First-principles data

According to OFR2, LaYAuPd (No. 216) (fixed LaYIrPd cell) has a N(E) within ~0.2 eV of E$_{F}$ of 0.766 states/eV per atom and an average v$_{F}$ of 4.657 10⁵ m/s.
At the rVV10 level, NdHI$_{2}$ (No. 194) (under +0.75% shear between [11-20] and [0001]) shows a net magnetization of 0.75 μ_B/atom.
At the sX-LDA level, Al2Se3 (R-3) shows a calculated energy gap of 1.56 eV. In experiments on Al2Se3 (α), the band gap is 3.1 eV.
At the HISS+SOC level, ordered ScNbSn$_{0.75}$Ge$_{0.25}$ (No. 107) shows a mean atomic volume of 20.8 Å^3/atom.
At the PBEsol+D3(BJ)-ATM+SOC level, SrSi2-type BaSi$_{2}$ ((001) plane strained biaxially by -1.2%) shows a total energy per atom referenced to zero strain of 2.092 meV per atom and a ⟨σ$_{∥}$⟩ (tension positive) of -1.188 GPa.
At the PET-MAD-S 1.6 (machine-learned potential) level, cubic perovskite PbTiO$_{3}$ shows a minimum optical phonon frequency ω$_{min}$ at the Γ point (imaginary modes negative) of -168.3 cm^-1.
According to hybrid DFT (HSE06), V$_{3}$ZnCu (No. 107) has a calculated energy gap of 0.00 eV.
At the DFT (r2SCAN) level, Pb$_{2}$AlNbO$_{6}$ (No. 225) (under +2.4% shear between [001] and [110]) shows an average nearest-neighbor distance of 2.098 Å, a minimum distance from Pb to its nearest neighbors of 2.742 Å and a longest Pb–X distance (X = first-shell neighbor) of 2.809 Å.
At the DFT (r2SCAN) level, RuRh$_{3}$Al$_{4}$ (No. 123) shows an intrinsic resistivity at 300 K of 4.5 micro-ohm cm.
At the MACE-MPA-0 (machine-learned potential) level, BaPt$_{2}$Li$_{4}$ (No. 139) shows a minimum optical phonon frequency ω$_{min}$ at the Γ point (imaginary modes negative) of 53.50 cm^-1.
According to DFT (PBEsol), wurtzite-derived Mg$_{2}$PN$_{3}$ ((100) plane strained biaxially by +1%) (remark: without LO-TO splitting) has a highest optical phonon frequency at Γ of 979 cm^-1.
According to PET-OMAD-S (machine-learned potential), ordered Mo$_{0.5}$W$_{0.5}$SiC$_{2}$ (No. 156) has a stiffness matrix element C44 of 61.89 GPa, a Poisson's ratio ν$_{H}$ in the Hill approximation of 0.331, a polycrystalline P-wave velocity of 7.012 km/s, a S-wave velocity of the polycrystalline material of 3.525 km/s and a Θ$_{D}$ (elastic) of 522.1 K.